Simulation summary

[r2SCAN] CsSeCN (caesium selenocyanate) [P4mm]: electronic permittivity = 2.86
[r2SCAN] A15 Ta3Ge [Pm-3n]: net magnetic moment = 0.00 μB per atom
[r²SCAN+rVV10 with independent particles and HSE06's gap, at long wavelengths] NaCuCO3 [Pnma]: long-wave birefringence by independent particles = 0.236, long-wave refractive index by independent particles = 1.84
[r2SCAN] InGaBr2 [Pmma]: mean hole mass within the layers in r2SCAN = 0.25 mₑ
[r2SCAN] SnO2 (tin(IV) oxide) [C2/m]: density = 6.53 g/cm³, energy above competing phases = 67 meV/atom, cohesive energy = 4.78 eV/atom [experimental value: SnO2 (P42/mnm): cohesive energy = 1381.1 kJ/mol (standard enthalpy of atomisation at 298 K); SnO2 (tetragonal, hexagonal or orthorhombic): density = 6.95 g/cm³]
[HSE06] BiHg2BeF7 [Pc]: formation energy = -2.25 eV per atom
[r2SCAN] KBiF4 [Pmmn]: computed band gap = 5.58 eV
[r²SCAN+rVV10] Pb2InI5 [I4/mcm]: mean electron effective mass = 0.46 electron masses
[PBEsol, quasi-harmonic to first order] Tm4IrHg3 [P4/mmm]: mean linear thermal expansion from 300 to 1000 K by PBEsol = 13.2 10⁻⁶/K, mean linear thermal expansion at 300 K by PBEsol = 13.0 10⁻⁶/K, mean Grüneisen parameter at 300 K by PBEsol = 1.86, thermal pressure coefficient at 300 K by PBEsol = 3.47 MPa/K
[r²SCAN+D4] BiTeI [P3m1]: field gradient Vzz at I = 11.71 10²¹ V/m², asymmetry η of the gradient at I = 0.00, frequency of ¹²⁷I's highest NQR line = 58.40 MHz
[PBEsol, at 300 K with vibrations] La2Hg2Cd12Zn3 [C2/m]: volume at 300 K with vibrations by PBEsol = 21.35 Å³ per atom
[BEEF-vdW] Ca2MgCu2 [Immm]: density = 3.21 g/cm³, states at Fermi level = 0.66 per eV per atom
[an independent-particle absorption spectrum (r²SCAN, shifted to HSE06's gap)] Cs2TiBr6 [Fm-3m]: electronic permittivity by independent particles = 3.84, Abbe number = 6.9, spread of the onset of absorption between polarisations = 0.00 eV, computed height of the onset of absorption above the band gap = 0.17 eV
[r²SCAN+rVV10] K4CdP2 [R-3m]: lowest optical vibration at Γ = 52 cm⁻¹, highest vibration at Γ, with the longitudinal shift = 380 cm⁻¹
[r²SCAN+rVV10] NiGe2Se4 [P2/m]: net magnetic moment = 0.00 μB per atom
[r²SCAN+rVV10] Zn4InGaO7 [P63/mmc]: computed band gap = 1.50 eV [experimental value: Zn4InGaO7 (amorphous): optical gap = 2.85 eV (298 K, nominal target composition, film Zn content differs, Tauc plot)]